Simulation summary

Task: estimate the r²SCAN ΔSCF result for a Cl-on-O substitution neighboring interstitial H in Cu$_2$O [#224] (charge 0, atom: O with 4 Cu at 1.82 to 1.96 Å, 2.0 Å from the defect) (remark: such values missed their lab check).
Answer: O 1s XPS chemical shift relative to the defect-free host -0.46 eV, initial-state contribution to the O 1s core-level shift relative to the perfect crystal -0.37 eV and ΔE$_B$(O 1s) due to final-state effects (vs. the pristine host) -0.09 eV

Task: estimate the PBE0-D3(BJ)/SMD//B3LYP-D4 result for the breaking of the Al-As bond in a cluster model of AlAs, AlCl₂(H₂O)-AsH₂, on reaction with H₃PO₄ in the aqueous phase (3 further explicit waters, etchant at 1 mol/L, a path on which the metal first binds the new group) (remark: this method missed its lab check; includes the metal's uptake of water; the metal may hold too few waters).
Answer: relative free energy of the product complex (PC) at 25 °C, with the sum of the isolated reactants set to zero -97.3 kJ/mol

Q: What does HSE06 ΔSCF on r²SCAN+rVV10 geometries give for an O atom (in C5O5W; bonded to C; 5.6 Å above the adsorbate-free surface's top heavy atom) of the adsorbed product of the step W(CO)6 → W(CO)5* + CO on hydroxylated α-Al2O3(0001), with 15.3 bridging OH per nm² (coverage 0.73 per nm²) (remark: its lab check passed, but had no case like this; the product may have lower forms)?
A: The BE(O 1s) relative to E$_{vac}$ of the surface prior to adsorption (single-line experimental calibration) is 536.83 eV and the ΔBE(O 1s) vs. the substrate peak is 2.67 eV.

Q: What does HSE06 on r²SCAN geometries give for a Ga atom (neighbours O at 1.82, 1.84 and 1.96 Å; nearest metal Zn at 2.72 Å; 1.62 Å from the defect) with the most spin in its sphere at an O vacancy with one H 2.3 Å away (charge 0; as H on metal; the missing O was bonded to 1 Ga and 2 Zn; the metals nearest to the vacant site are Ga at 1.6 Å, Zn at 2.0 Å, Zn at 2.7 Å, Ga at 3.0 Å and Ga at 3.7 Å) in amorphous InGaZnO$_4$ with a low mass density of 5.53 g cm⁻³ (remark: a learned potential made the glass; the structure isn't a minimum in HSE06; it may ionize in a larger cell; this form is never the stable one in HSE06)?
A: The s-projected atomic spin population (PAW sphere) is 0.131 electrons, the p contribution to the atom's net spin in its projector augmented-wave (PAW) sphere is 0.114 electrons and the d spin density integrated over the atom's PAW sphere is 0.006 electrons.

Task: estimate the r²SCAN result for K on Ti's site in TiSi2 [Fddd] (remark: not checked against measurements).
Answer: dissolution energy of K with elemental bulk K and Ti as reference states 7.55 eV

Q: What does HSE06 give for an added S atom (bonded to 1 H at 1.34 Å and 1 Si at 2.15 Å with an angle of 92°; 0.5 Å into the amorphous SiO2 from the interface) at a Si dangling bond (backed by three Si, a centre of the Pb family) with added SH (charge 0; 0.3 Å into the amorphous SiO2 from the interface) in a stack of SiO$_2$/Si(001) (model 3) (remark: one small model of the interface)?
A: The ground-state intrinsic atomic orbital (IAO) charge on the sulfur atom is -0.25 e.

Task: estimate the r²SCAN+rVV10 result for the reaction Si-Si + H2S → Si-SH + H-Si of one molecule with one Si-Si bond in H$_{12}$Si$_{108}$ model of a-Si:H with 10% H (at one 2.35 Å bond picked for a low transition state, with the attacked Si bonded to 4 Si, and the leaving Si to 4 Si at angles of 99°, 104° and 119° to the bond, before the molecule comes) (remark: a learned potential made the glass).
Answer: net atomic charge on the attacked Si (Bader) -0.11 e and net atomic charge of the leaving Si from Bader analysis 0.11 e

Task: estimate the RPBE on r²SCAN geometries result for Zr_Ta in a-TaB$_2$ (mean over sites) (remark: not checked against measurements; a learned potential made the glass).
Answer: energy of substitution with Zr and Ta chemical potentials taken from the bulk elements -0.50 eV

Q: What does r²SCAN+rVV10 give for Hf$_{0.5}$Zr$_{0.5}$O$_2$ with the monoclinic P21/c structure, C incorporated on 3.12% of anion sites, O-site vacancies (3.12%) providing charge compensation (stress-free, one quasi-random Hf16Zr16C2O60 cell)?
A: The mean Bader charge on Hf atoms is 2.70 e, the mean Bader charge on Zr atoms is 2.62 e, the mean Bader charge on O atoms is -1.35 e and the mean Bader charge on C atoms is -1.94 e.

Q: What does PBE0-D3(BJ)//ωB97X-D3(BJ) give for the gas-phase dissociative ionization e⁻ + Pt(C2Me2)(CO)2 → Pt(C2Me2)(CO) + CO⁺ + 2 e⁻ (C2Me2: 2-butyne) (remark: not checked against measurements)?
A: The thermodynamic threshold energy at 0 K is 15.52 eV.

Q: What does GGA-PBEsol give for Pt-vacancy-assisted migration of Pt-site Zn in Pt (path: the lowest for long-range travel) (remark: a rival form or path lies close; this method missed its lab check)?
A: The E$_m$(ΔV/V$_0$ = -1.5%, hydrostatic strain) is 1.488 eV, the E$_m$(ΔV/V$_0$ = +1.5%, hydrostatic strain) is 1.327 eV, the E$_m$ at -2% biaxial (111) in-plane strain, most favourable orientation is 1.388 eV, the E$_m$ at +2% biaxial (111) in-plane strain, most favourable orientation is 1.268 eV, the lowest migration barrier over all orientations with uniaxial stress along [100] giving -1% strain is 1.358 eV and the lowest migration barrier over all orientations with uniaxial stress along [100] giving +1% strain is 1.300 eV.

Q: What does HSE06 ΔSCF on r²SCAN geometries give for an O atom (neighbours Zn at 2.09 Å (which has 4 O), In at 2.11 Å (5 O), In at 2.16 Å (5 O), In at 2.21 Å (6 O)) in amorphous In-Zn oxide (In:Zn = 5:1) (defect-free, quenched sample 6) (remark: not checked against measurements; a learned potential made the glass)?
A: The ΔBE(O 1s) relative to the O mean in the defect-free film is 0.58 eV.

Q: What does r²SCAN+rVV10 give for a freestanding ZrO$_2$ membrane with (001) faces and 6 cation layers, derived from the polar oIII polymorph (Pca2_1) (polar axis c, with 1 × (O²⁻ added on the positive face and O²⁻ taken off on the negative face) per 27 Å² cell, faces named by its polarization as cut) (remark: not checked against measurements; the film left that phase as it relaxed, and what it became depends on the search)?
A: The deviation of the cation interplanar spacing d_1,2 from its bulk value (planes indexed from the surface with positive polarization charge) is 4.7 %, the deviation of the cation interplanar spacing d_2,3 from its bulk value (planes indexed from the surface with positive polarization charge) is 4.3 %, the deviation of the cation interplanar spacing d_3,4 from its bulk value (planes indexed from the surface with positive polarization charge) is 4.1 % and the deviation of the cation interplanar spacing d_4,5 from its bulk value (planes indexed from the surface with positive polarization charge) is 4.3 %.

Q: What does r²SCAN give for B_Ta in a-Ta$_{50}$C$_{25}$N$_{25}$ (mean over sites) (remark: not checked against measurements; a learned potential made the glass; sites were chosen for an easy hop of the host's atom)?
A: The vacancy exchange barrier with a neighboring Ta vacancy is 1.10 eV.

Q: What does RPBE//rev-vdW-DF2 give for Mo(C$_6$H$_6$)$_2$/t-MoSi$_2$(112) (Si-terminated) (remark: the same calculation in rev-vdW-DF2 missed its lab check)?
A: The adsorption energy E$_{ads}$ (negative = bound) is 0.18 eV.

Task: estimate the r²SCAN ΔSCF result for an O atom (neighbours Ga at 1.82 Å (which has 4 O), Ga at 1.85 Å (4 O), Zn at 1.97 Å (4 O)) in amorphous InGaZnO_x (In/Ga/Zn molar ratio 1/2/1) (defect-free, quenched sample 5) (remark: not checked against measurements; a learned potential made the glass).
Answer: ΔBE(O 1s) relative to the O mean in the defect-free film 0.01 eV

Q: What does RPBE//rev-vdW-DF2 give for the reaction Rh(cod)(Cp)* → Rh(cyclo[CH2CH2CHCHCH2CHCHCH])(Cp)* + H* on Rh(211) precovered with 1.1 (Cp) per nm² (1.78 nm² cell, cod: 1,5-cyclooctadiene) (remark: an adsorbate's ring lies on the surface, and has nearly left its metal; the reactant is unbound in this method, so this means little)?
A: The forward barrier E$_a$,fwd, referenced to the adsorbed reactant is 0.60 eV.

Task: estimate the PBEsol on r²SCAN geometries result for chromium impurity atoms dissolved in HfC [#225] (rich limits set by the pure elements or spontaneous vacancies, ignoring other compounds) (remark: not checked against measurements).
Answer: equilibrium interstitial diffusion activation energy Q in the Hf-rich limit, measured from its lowest-energy site 5.57 eV and equilibrium interstitial diffusion activation energy Q in the C-rich limit, measured from its lowest-energy site 6.78 eV

Q: What does HISS give for the Cl-decorated N vacancy close to the interface of Si$_3$N$_4$ on Si(001) (0.1 Å into the Si from interface 1) (remark: one site in one model; the defect moves or rebonds away from this site; includes a wider rearrangement of the stack; not checked against measurements)?
A: The binding energy E$_b$ referenced to an isolated Cl atom, positive for a bound state, with the defect charge unchanged at 0 is 3.87 eV, the E$_b$ vs. free Cl atom (E$_F$ at Si midgap, positive if bound) is 3.87 eV and the binding energy E$_b$ with respect to a free Cl atom (E$_F$ at the Si CBM, E$_b$ > 0 if bound) is 3.64 eV.

Q: What does r²SCAN give for interstitial P in Al$_8$SbAs$_7$ [#216] (an ordered alloy)?
A: The net atomic charge of P from Bader analysis, defect charge state +1 is -0.97 e and the net atomic charge of P from Bader analysis, defect charge state -1 is -1.62 e.

Q: What does HSE06 give for an N vacancy with added H near the interface of SiO$_2$ on the polar faces of GaN (5.9 Å into the GaN from interface 2, the N face, (000-1), of GaN against SiO2) (remark: one site in one model; one charge is only metastable; the passivant doesn't stay bonded at the defect; an unsure charge correction; its depth differs with its charge; this method missed its lab check)?
A: The E(+3/+2) − E$_V$, with E$_V$ of GaN is -0.11 eV.

Task: estimate the RPBE result for RuSi [#221] (under a constant hydrostatic pressure of 8 GPa).
Answer: unit cell dimension a 2.918 angstrom
In the lab, RuSi (α, CsCl type, Pm-3m) at ambient pressure shows a = 2.9 Å.

Task: estimate the PBE0-D3(BJ)/SMD//B3LYP-D4 result for Si–Si bond oxidation by H$_2$SO$_5$ in water at a SiH$_2$-Si edge site of the H-capped Si10 cage cluster modeling Si(100) (3 further explicit waters, etchant at 1 mol/L, its parts already together, one-step oxidation) (remark: this method missed its lab check).
Answer: G$_{rel}$ of the reactant complex (RC) at 25 °C, with the infinitely separated reactants set to zero 31.5 kJ/mol, ΔG$_{TS}$ relative to separated reactants, 2 Si-O bond formations, Si-Si scission, O-O scission and transfer of 2 H, 25 °C 125.8 kJ/mol and relative free energy of the product complex (PC) at 25 °C, with the sum of the isolated reactants set to zero -416.8 kJ/mol

Task: estimate the ωB97M-V//ωB97X-D3(BJ) result for gaseous VCl3(NiPr2)⁺ (singlet, cation of: trichloro(diisopropylamido)vanadium) (remark: the ion is at best metastable).
Answer: singlet–triplet splitting ΔE$_{ST}$ (triplet minus singlet, no ZPE) 0.42 eV